First-principles data

crystal & case & functional & remark & result \\
\hline
amorphous In-Ga-O with In:Ga = 1:2 & O atom (bonded to 2 In and 2 Ga; 3.65 Å from the defect) at an O vacancy (charge +2; the missing O was bonded to 1 In and 2 Ga; nearest metals Ga at 2.1 Å, In at 2.1 Å, Ga at 2.2 Å, Ga at 2.6 Å and Ga at 3.4 Å) & LAK on r²SCAN geometries & such values missed their lab check; a learned potential made the glass; the sign means little, as η is near 1 & quadrupole coupling C_Q of ¹⁷O -1.35 MHz \\
amorphous InGaZnO4 (cooled at 3 K/ps) & O atom (bonded to 1 In, 1 Ga and 1 Zn; 2.57 Å from the defect) at an O vacancy (charge 0; the missing O was bonded to 1 In, 1 Ga and 1 Zn; nearest metals Zn at 1.5 Å, In at 1.6 Å, Ga at 2.6 Å, Ga at 3.3 Å and In at 3.7 Å) & r2SCAN & such values missed their lab check; a learned potential made the glass & quadrupole coupling C_Q of ¹⁷O 3.17 MHz; field-gradient asymmetry η 0.73 \\
amorphous In-Ga-O with In:Ga = 1:5 & O atom (bonded to 2 In and 1 Ga at 1.85 to 2.21 Å), sample 5, generated by quenching, no defect introduced & r2SCAN & such values missed their lab check; a learned potential made the glass & quadrupole coupling C_Q of ¹⁷O 5.74 MHz; field-gradient asymmetry η 0.40 \\
amorphous In-Ga-Zn-O (In:Ga:Zn = 3:1:1) & O atom (bonded to 1 In, 1 Ga and 2 Zn; 3.56 Å from the defect) at an O vacancy (charge +2; the missing O was bonded to 2 In and 2 Zn; nearest metals In at 2.0 Å, In at 2.2 Å, Zn at 2.6 Å, Zn at 2.9 Å and Zn at 3.1 Å) & LAK on r²SCAN geometries & such values missed their lab check; a learned potential made the glass; includes a lasting rearrangement of the glass & quadrupole coupling C_Q of ¹⁷O 2.69 MHz \\
amorphous In-Ga-Zn oxide (In:Ga:Zn = 1:1:4) & O atom (bonded to 1 In and 2 Zn; to 2 In and 2 Zn without the defect; 1.70 Å from the defect) at interstitial H (charge +1; as a hydroxyl; nearest metals Zn at 2.4 Å, In at 2.5 Å, Zn at 2.5 Å, In at 2.6 Å and Zn at 2.7 Å) & HSE06 on r²SCAN geometries & such values missed their lab check; a learned potential made the glass; includes a lasting rearrangement of the glass & quadrupole coupling C_Q of ¹⁷O 3.11 MHz \\
amorphous In-Ga-Zn-O (In:Ga:Zn = 3:2:1) & O atom (bonded to 2 In, 1 Ga and 1 Zn; 3.12 Å from the defect) at interstitial H (charge -1; as a hydroxyl; nearest metals Zn at 2.4 Å, Zn at 2.6 Å, Ga at 2.7 Å, In at 2.7 Å and In at 3.0 Å) & LAK on r²SCAN geometries & such values missed their lab check; a learned potential made the glass; metals trap two of the electrons, and in HSE06 such forms are almost never as stable as charge +1; includes a lasting rearrangement of the glass & quadrupole coupling C_Q of ¹⁷O 2.70 MHz \\
amorphous Ga-Zn-O with Ga:Zn = 1:2 & O atom (bonded to 1 Ga and 3 Zn; 3.57 Å from the defect) at interstitial H (charge -1; as a hydroxyl; nearest metals Ga at 2.3 Å, Zn at 2.4 Å, Ga at 2.6 Å, Ga at 2.7 Å and Zn at 2.8 Å) & LAK on r²SCAN geometries & such values missed their lab check; a learned potential made the glass; it may ionize in a larger cell; metals trap two of the electrons, and in HSE06 such forms are almost never as stable as charge +1 & quadrupole coupling C_Q of ¹⁷O -2.31 MHz \\
amorphous In-Ga-Zn-O (In:Ga:Zn = 5:1:6) & O atom (bonded to 1 In and 3 Zn at 2.00 to 2.11 Å), sample 5, generated by quenching, no defect introduced & r2SCAN & such values missed their lab check; a learned potential made the glass & quadrupole coupling C_Q of ¹⁷O 1.09 MHz; field-gradient asymmetry η 0.87 \\
amorphous In-Ga-Zn-O (In:Ga:Zn = 2:1:3) & O atom (bonded to 2 In and 2 Zn; 3.29 Å from the defect) at an O vacancy (charge +2; the missing O was bonded to 2 In and 2 Zn; nearest metals Zn at 1.8 Å, In at 2.6 Å, Zn at 2.6 Å, In at 2.7 Å and In at 3.4 Å) & LAK on r²SCAN geometries & such values missed their lab check; a learned potential made the glass; includes a lasting rearrangement of the glass & quadrupole coupling C_Q of ¹⁷O -1.92 MHz \\
amorphous Ga-Zn oxide (Ga:Zn = 5:1) & O atom (bonded to 3 Ga at 1.86 to 1.97 Å), defect-free, quenched sample 3 & r2SCAN & such values missed their lab check; a learned potential made the glass & quadrupole coupling C_Q of ¹⁷O 5.22 MHz; field-gradient asymmetry η 0.58 \\
amorphous In-Ga-O with In:Ga = 3:1 & O atom (bonded to 3 In and 1 Ga at 2.06 to 2.22 Å), sample 6, generated by quenching, no defect introduced & r2SCAN & such values missed their lab check; a learned potential made the glass & quadrupole coupling C_Q of ¹⁷O 1.80 MHz; field-gradient asymmetry η 0.49 \\
amorphous Ga-Zn oxide (Ga:Zn = 1:5) & O atom (bonded to 1 Ga and 2 Zn; to 2 Ga and 2 Zn without the defect; 2.33 Å from the defect) at an O vacancy holding one H (charge -1; as H on metal; the missing O was bonded to 1 Ga and 3 Zn; nearest metals Ga at 1.6 Å, Zn at 1.7 Å, Zn at 2.1 Å, Zn at 2.2 Å and Zn at 3.0 Å) & HSE06 on r²SCAN geometries & such values missed their lab check; a learned potential made the glass; it may ionize in a larger cell; metals trap two of the electrons, and in HSE06 such forms are almost never as stable as charge +1 & quadrupole coupling C_Q of ¹⁷O 3.20 MHz \\